{"compound": "wurtzite GaN", "space_group": "No. 186", "system": "substitutional phosphorus impurity at the nitrogen site next to interstitial fluorine, N↑ − N↓ equivalent to 1 μB at q = 0 and 0 μB at q = -1", "method": "DD-r2SCAN", "remark": "one charge is never the lowest (negative U); from an extrapolated curve; such barriers missed their lab check, and real ones can be far lower", "classical capture barrier from the configuration-coordinate curves (hole capture at charge -1) [eV]": 0.26}
{"compound": "ordered Hf0.5Zr0.5O2", "space_group": "No. 7", "system": "oxygen–zirconium divacancy, O site, 2 Hf + 2 Zr neighbours at a mean 2.19 Å, net moment 0 μB at charge +2 and 1 μB at charge +1, metastable form at charge +1", "method": "DD-r2SCAN", "remark": "a lower electronic state was found; one vibration describes it poorly; the carrier changes its orbital on the way; from an extrapolated curve; such barriers missed their lab check, and real ones can be far lower", "classical capture barrier from the configuration-coordinate curves (electron capture at charge +2) [eV]": 0.00}
{"compound": "alpha-Al2O3", "space_group": "No. 167", "system": "substitutional tantalum impurity at the aluminum site, total spin moment of 1 μB in the -3 charge state and 0 μB in the -4 charge state, with a metastable structure in the -3 charge state", "method": "HSE06 hybrid DFT", "remark": "one charge is never the lowest (negative U); an unsure charge correction; such barriers missed their lab check, and real ones can be far lower", "classical capture barrier from the configuration-coordinate curves (electron capture at charge -3) [eV]": 0.00, "Marcus capture barrier (electron capture at charge -3) [eV]": 0.00}
{"compound": "rutile TiO2", "space_group": "P42/mnm", "system": "F on O's site, net spin 0 μB at charge +1 and 1 μB at charge 0", "method": "HSE06 hybrid DFT", "remark": "depends on the cell's size; from an extrapolated curve; such barriers missed their lab check, and real ones can be far lower", "classical capture barrier from the configuration-coordinate curves (electron capture at charge +1) [eV]": 0.12, "Marcus capture barrier (electron capture at charge +1) [eV]": 0.12}
{"compound": "bixbyite In2O3", "space_group": "No. 206", "system": "substitutional magnesium impurity at the indium site next to an indium vacancy defect, In sites: CN = 6 to O, d_avg = 2.18 Å, and CN = 6 to O, d_avg = 2.19 Å, M = 0 μB (q = -2), 1 μB (q = -3), metastable at q = -2", "method": "DD-r2SCAN", "remark": "one charge is never the lowest (negative U); a lower electronic state was found; the pair isn't bound at some charges; one vibration describes it poorly; the host also self-traps holes; such barriers missed their lab check, and real ones can be far lower", "classical capture barrier from the configuration-coordinate curves (hole capture at charge -3) [eV]": 0.06}
{"compound": "hexagonal BN", "system": "substitutional carbon impurity at the boron site, N↑ − N↓ equivalent to 1 μB at q = 0 and 0 μB at q = -1", "method": "HSE06 hybrid DFT", "remark": "such barriers missed their lab check, and real ones can be far lower", "classical capture barrier from the configuration-coordinate curves (electron capture at charge 0) [eV]": 0.10, "Marcus capture barrier (electron capture at charge 0) [eV]": 0.11}
{"compound": "zinc-blende ZnSe", "space_group": "F-43m", "system": "Au on Zn's site, net spin 1 μB at charge 0 and 0 μB at charge -1", "method": "r2SCAN meta-GGA", "remark": "from an extrapolated curve; such barriers missed their lab check, and real ones can be far lower", "classical capture barrier from the configuration-coordinate curves (hole capture at charge -1) [eV]": 0.26}
{"compound": "hafnon (HfSiO4)", "system": "substitutional manganese impurity at the hafnium site, N↑ − N↓ equivalent to 4 μB at q = -1 and 5 μB at q = -2", "method": "DD-r2SCAN", "remark": "such barriers missed their lab check, and real ones can be far lower", "classical capture barrier from the configuration-coordinate curves (electron capture at charge -1) [eV]": 2.28, "Marcus capture barrier (hole capture at charge -2) [eV]": 0.72}